Calculated properties

Task: estimate the PET-OMat-S (machine-learned potential) result for cubic NaCaF₃ (sodium calcium fluoride) in Pm3̄m.
Answer: volume 17.4 Å³/atom